First-principles data

Formula; Space group; Method; Result
CdCrF6K; P-31c; r2SCAN+U; "valence-band separation E_v1 − E_v2 within the VBM spin channel 0.00 eV; energy offset to the valence-band maximum of the other spin channel 1.87 eV"
Ba2(O2)F6; P-1; DFT (r2SCAN); valence-band separation E_v1 − E_v2 within the VBM spin channel 0.10 eV
Ag2Cl2F4Ir; P-1; DFT (r2SCAN); valence-band separation E_v1 − E_v2 within the VBM spin channel 0.32 eV
Br8Co2Cs3K; P-3m1; r2SCAN+U+rVV10; valence-band separation E_v1 − E_v2 within the VBM spin channel 0.00 eV
CsGdO2; P6_3/mmc; DFT (r2SCAN); valence-band separation E_v1 − E_v2 within the VBM spin channel 0.00 eV
Ag2AuCl6Zn; P1; r2SCAN+rVV10; valence-band separation E_v1 − E_v2 within the VBM spin channel 0.60 eV
Cl6LiNpRb; P-31c; r2SCAN+rVV10; "valence-band separation E_v1 − E_v2 within the VBM spin channel 0.00 eV; energy offset to the valence-band maximum of the other spin channel 1.17 eV"
BaSr2Eu2Cl10; I4/mmm; r2SCAN+rVV10; valence-band separation E_v1 − E_v2 within the VBM spin channel 0.00 eV
Bi2MnTe4; C2/m; r2SCAN+rVV10; valence-band separation E_v1 − E_v2 within the VBM spin channel 0.00 eV
AmCl6Rb2; I4/m; r2SCAN+rVV10; valence-band separation E_v1 − E_v2 within the VBM spin channel 0.03 eV
GeS4Se4V4; F-43m; DFT (r2SCAN); valence-band separation E_v1 − E_v2 within the VBM spin channel 0.00 eV
BiMg30NiO32; Pmmm; r2SCAN+U; "valence-band separation E_v1 − E_v2 within the VBM spin channel 0.85 eV; energy offset to the valence-band maximum of the other spin channel 0.84 eV"